Ta-for-Ti substitution at the (131) twin boundary of C54-TiSi2, solute loading 1.37 atoms nm⁻², a the shortest axis, c the longest by GGA-PBEsol (remark: not checked against measurements; the solute's site lies off the boundary plane) -> energy of segregation from the same kind of site in bulk TiSi2 to the most stable site (negative if bound) 0.07 eV